PBEsol on HSE06 geometries gives Sr_{Ga} in gallium mononitride (charge +1, spin 1, about Cs symmetry, nucleus: Ga with 4 N at 1.93 to 1.95 Å, 3.33 Å from the atom with the most spin, mean of 2 alike) a ⁶⁹Ga quadrupole coupling constant of -3.20 MHz and a N↑ − N↓ in the atom's Voronoi cell of -0.001 electrons.